tetragonal Ag2GaBO4 [I-4], Ni_{Ag} (site 2 of 2), 12.5% Ni; HSE; calculated gap between filled and empty levels 1.010 eV; net spin moment of the cell 1 μB; largest spin moment on one atom 1.011 μB
trigonal In3Al3NP5 [P3m1], Hg_{In} (next to 3 N and 1 P), 16.7% Hg; r²SCAN; calculated gap between filled and empty levels 0.000 eV
β-As2Te3 [R-3m], Ni substituting for Te (3-fold site), 1 in 21; sX-LDA; calculated gap between filled and empty levels 0.190 eV
orthorhombic Sc2In3AlN6 (scandium indium aluminum nitride) [Pmm2], O_{N} (site 4 of 6), 1 in 12; HSE; calculated gap between filled and empty levels 0.000 eV